First-principles data

crystal; space group; system; functional; remark; electron affinity χ [eV]
SnGe4C(100); I-4m2; 5.7 Å thick hydrogen-passivated film; HISS; doubtful: this k-mesh is coarse for a metal; 3.67
RbLiPbCl6(11-20); P312; 9.9 Å slab; DFT (LDA); -; 6.29
CdZn4Se4Te(100); Imm2; 8.2 Å slab; DFT-r2SCAN; -; 3.67
hexagonal diamond Si; P63/mmc; (10-11) surface, 10.3 Å film, hydrogen-capped; DFT (LDA); -; 3.97